{"formula": "C", "sg": "R-3m", "expt.": "C (diamond, Fd-3m): highest zone-centre phonon 1332 cm⁻¹ (single crystal, T2g, Raman)", "xc": "GFN1-xTB (tight binding)", "remark": "without LO-TO splitting", "maximum zone-center phonon frequency (no LO-TO splitting) [cm⁻¹]": 1504}
{"formula": "Ag2CuBr3", "sg": "P-3m1", "xc": "PBE+D3(BJ)", "remark": "without LO-TO splitting", "maximum zone-center phonon frequency (no LO-TO splitting) [cm⁻¹]": 151}
{"formula": "As4S3Te3", "sg": "R3m", "xc": "PBE+D3(BJ)", "remark": "without LO-TO splitting", "maximum zone-center phonon frequency (no LO-TO splitting) [cm⁻¹]": 276}
{"formula": "Al2SbAs", "sg": "P-4m2", "xc": "SevenNet-0 (machine-learned potential)", "remark": "without LO-TO splitting", "maximum zone-center phonon frequency (no LO-TO splitting) [cm⁻¹]": 316}